Simulation summary

compound; theory; remark; result
CuAlSe₂(110) on cubic ZnS(110); r2SCAN+rVV10; this method missed its lab check; band offset CBM(CuAlSe₂) − CBM(ZnS) 0.13 eV
PdCoO₂(011̄2) grown on NdPO₄(010); r2SCAN+rVV10; -; "shortest interfacial contact distance 1.95 Å; interface dipole barrier 0.00 eV"
1L PtS₂ in contact with Ti₂CCl₂; r2SCAN+rVV10; -; "ideal work of separation (unrelaxed) 0.256 J m-2; vertical separation d_z at the interface 3.367 Å; contact work function 4.455 eV; vacuum level shift on adding the 2D layer 0.294 eV"
6H-SiC(0001̄) contacted by Mg₃La; DFT (r2SCAN); -; interface energy 1.06 J m-2